Calculated properties

compound & symmetry & system & method & result & experiment \\
\hline
MgHf$_5$N$_6$ & C2/m, no. 12 & - & phonons alone in r2SCAN, at 300 K & r2SCAN electron mean free path at 300 K 5.5 nm & - \\
Nd$_3$Ni$_2$TaO$_9$ & P2$_1$/c, no. 14 & - & r2SCAN+U & density 7.85 g cm⁻³; decomposition energy ΔE$_d$ (compound minus competing phases) 17 meV/atom & - \\
Hg5S4O14 & C2 & - & rev-vdW-DF2 & density 6.15 g cm⁻³; decomposition energy ΔE$_d$ (compound minus competing phases) 33 meV/atom & - \\
Mn$_4$AsTe$_3$ & P$\bar{4}$3m, no. 215 & - & r2SCAN meta-GGA & G 3 GPa; Young's modulus E 10 GPa & - \\
β-V2O5 & P21/m & temperature: 300 & Boltzmann equation in r2SCAN+U+rVV10 & directionally averaged κ$_L$ at 300 K (BTE, r2SCAN+U) 6.86 W/m·K; lattice thermal conductivity κ$_l$ along the lowest-conductivity direction at 300 K, calculated using r²SCAN+U with a dispersion correction 2.02 W/m·K; κ$_L$,max/κ$_L$,min at 300 K from the r²SCAN+U phonon BTE 5.89; frequency-normalised mean phonon broadening at 300 K in r2SCAN+U with van der Waals interactions 2.3 %; off-diagonal share of the phonon thermal conductivity at 300 K in an r2SCAN+U BTE calculation 7.34 % & V2O5 (Pmmn): thermal conductivity = 4.4 W/(m K) (298 K) \\
NaSiB$_3$ & R$\bar{3}$m, no. 166 & - & r2SCAN meta-GGA & formation enthalpy -0.15 eV/atom & - \\
RbLi2I2Br & Imm2 & - & r2SCAN+rVV10, at 0 K, by one route & P$_s$ 23.4 μC/cm² & - \\
YAg$_3$Te$_3$ & R3m, no. 160 & - & G0W0 from r2SCAN (with r2SCAN's spin-orbit coupling added) & calculated G0W0+SOC direct band gap 0.83 eV; lowest direct bandgap relative to the fundamental bandgap (one-shot GW with spin-orbit interaction) 0.05 eV & - \\
Ca2Pd2Sn & C2/c & (11-3) surface & r2SCAN meta-GGA & surface energy γ 0.89 J/m² & - \\
RbNa$_2$As & Fm$\bar{3}$m, no. 225 & - & r2SCAN+rVV10 & formation enthalpy -0.48 eV/atom & - \\
Sr$_3$Sn$_2$O$_5$S$_2$ & I4/mmm, no. 139 & - & HSE06 hybrid DFT & calculated lowest direct bandgap 2.27 eV & - \\
SiSeS & Pna21 & - & r2SCAN meta-GGA & magnetic moment per atom 0.00 μB/atom & - \\